DFT results

## GeCl4 adsorbed on amorphous SiO2 with 4.1 OH per nm², coverage 0.69 per nm², intact
r2SCAN+rVV10 results
remark: one small patch, and a learned potential made the glass; the surface is metastable, as it has a lower form
surface deformation energy: 0.01 eV
adsorbate preparation energy: 0.01 eV
interaction energy (E_int) of the distorted fragments, adsorbate and surface: -0.65 eV
nonlocal dispersion contribution to the adsorption energy: -0.40 eV
change in zero-point vibrational energy on adsorption: 0.01 eV
highest harmonic ν̃ of the adsorbate: 460 1/cm